1. Ga4SbP3As2 [Cm], -2% biaxial strain in the (001) plane: SevenNet-0 (machine-learned potential) (remark: doubtful: it relaxed to a cell whose proportions differ from the given one's by over 8%) energy relative to the unstrained cell 4.803 meV/atom, mean in-plane stress, positive in tension -1.642 GPa
2. ordered Ge0.875Sn0.125 [P3m1], +3% (0001) biaxial strain, out-of-plane dimension fixed: GFN1-xTB (tight binding) energy relative to the unstrained cell 18.48 meV/atom, mean in-plane stress, positive in tension 3.689 GPa
3. ordered Ga0.625Al0.375Se [P3m1], under +2.25% shear between [1-100] and [0001]: PBE+D3(BJ) energy relative to the unstrained cell 0.365 meV/atom, shear stress 0.212 GPa
4. LiNbO3-type TaLiO3, (11-20) plane strained biaxially by -1.2%: LDA energy relative to the unstrained cell 2.999 meV/atom, mean in-plane stress, positive in tension -3.988 GPa
5. thortveitite-type Mg2As2O7 [C2/m], +3% (010) biaxial strain, out-of-plane dimension fixed: PET-OMat-S (machine-learned potential) energy relative to the unstrained cell 15.65 meV/atom, mean in-plane stress, positive in tension 6.335 GPa
6. Ag [C2/m], -1.2% biaxial strain in the (001) plane: CHGNet 0.3.0 (machine-learned potential) (remark: doubtful) energy relative to the unstrained cell 0.688 meV/atom, mean in-plane stress, positive in tension -0.596 GPa
7. NaCl-type LaN, under +4.5% shear between [110] and [001]: r²SCAN energy relative to the unstrained cell 8.777 meV/atom, shear stress 3.379 GPa
8. Cs2SnBr3I3 [R3m], +2% biaxial strain in the (11-20) plane, other dimensions held: PET-MAD-S 1.6 (machine-learned potential) energy relative to the unstrained cell 1.966 meV/atom, mean in-plane stress, positive in tension 0.421 GPa
9. ordered Ge0.25Si0.75O2 [P3], (0001) plane strained biaxially by -1%: rigid-ion Morse (force field) energy relative to the unstrained cell 1.509 meV/atom, mean in-plane stress, positive in tension -1.365 GPa
10. Si4C [Cm], -0.5% biaxial strain in the (0001) plane: PET-OMAD-S (machine-learned potential) energy relative to the unstrained cell 0.444 meV/atom, mean in-plane stress, positive in tension -0.896 GPa
11. AlBNAs [P-6m2], (0001) plane strained biaxially by -0.5%: PBE+D3 energy relative to the unstrained cell 1.260 meV/atom, mean in-plane stress, positive in tension -2.602 GPa
12. C, 2D slab, uniaxial strain εyy = +1%, y in-plane and ⊥ shortest lattice vector: LDA (remark: doubtful: the k-mesh, or the interpolation on it, may be too coarse) energy relative to the unstrained cell 2.024 meV/atom, uniaxial stress, positive in tension 2.991 N/m